When a (010)-oriented Cd5MgTe6 surface [Cm, monoclinic] (t_film = 13.7 Å) is calculated with HSE06 hybrid DFT, the E_vac − E_CBM is 3.70 eV.

We ran r²SCAN+D3(BJ) on a freestanding sheet of ReSeTe and found that its E_vac − E_CBM is 3.81 eV.

We ran PBEsol+D3(BJ) on a (100)-oriented ordered AlP0.5As0.5 surface [Pmn21, orthorhombic] (t_film = 7.9 Å) and found that its E_vac − E_CBM is 3.77 eV.

When a (100)-oriented MgBa2B2S6 surface [C2/m, monoclinic] (t_film = 5.0 Å) is calculated with DFT (PBEsol), the E_vac − E_CBM is 2.16 eV.